Calculated properties

When HfN2Ti [P-6m2] is calculated with SCAN, the density of states within about 0.2 eV of the Fermi energy is 0.253 states/eV per atom.

We ran PBEsol on BCaNSi [P4/nmm] and found that its density of states within about 0.2 eV of the Fermi energy is 0.191 states/eV per atom.

We ran PBEsol on epsilon-titanium dihydride [I4/mmm] (+0.8% biaxial strain in the (001) plane) and found that its density of states within about 0.2 eV of the Fermi energy is 0.328 states/eV per atom, its average Fermi velocity is 2.803 10⁵ m/s, its ΔE vs. the undeformed cell is 0.304 meV/atom and its average of the two in-plane principal stresses (tension taken as positive) is 1.421 GPa.

When Co4NbTi [F-43m] (-3% biaxial strain in the (110) plane) is calculated with revPBE, the density of states within about 0.2 eV of the Fermi energy is 1.457 states/eV per atom.

We ran PBEsol on H2ScTa [Pmmm] (-0.75% biaxial strain in the (001) plane) and found that its density of states within about 0.2 eV of the Fermi energy is 0.370 states/eV per atom, its average Fermi velocity is 3.531 10⁵ m/s, its ΔE vs. the undeformed cell is 0.922 meV/atom and its average of the two in-plane principal stresses (tension taken as positive) is -1.705 GPa.

When NbO6Sr2Ti [P4/mmm] (+2.4% biaxial strain in the (110) plane) is calculated with WC, the density of states within about 0.2 eV of the Fermi energy is 0.219 states/eV per atom, the ΔE vs. the undeformed cell is 16.81 meV/atom and the average of the two in-plane principal stresses (tension taken as positive) is 8.524 GPa.

We ran AM05 on TaN [P63/mmc] and found that its density of states within about 0.2 eV of the Fermi energy is 0.168 states/eV per atom and its average Fermi velocity is 4.477 10⁵ m/s.

We ran PW91 on Co2Ni2Al3 [R-3m] (-1.2% biaxial strain in the (0001) plane) and found that its density of states within about 0.2 eV of the Fermi energy is 1.071 states/eV per atom, its degree of spin polarisation around EF is -45.80 % and its maximum site-projected spin moment is 1.172 Bohr magnetons.

We ran LDA on FeNi5Pt2 [P4/mmm] (+1.5% biaxial strain in the (001) plane) and found that its density of states within about 0.2 eV of the Fermi energy is 1.323 states/eV per atom, its degree of spin polarisation around EF is -55.71 % and its maximum site-projected spin moment is 2.889 Bohr magnetons.

We ran revPBE on AlCuMo [Imma] (at 12 GPa) and found that its density of states within about 0.2 eV of the Fermi energy is 0.715 states/eV per atom.

When PtSnTe4 [P-3m1] is calculated with r²SCAN+rVV10, the density of states within about 0.2 eV of the Fermi energy is 0.425 states/eV per atom.

When CoNiRuSi6 [P3m1] is calculated with optB88-vdW, the density of states within about 0.2 eV of the Fermi energy is 0.386 states/eV per atom.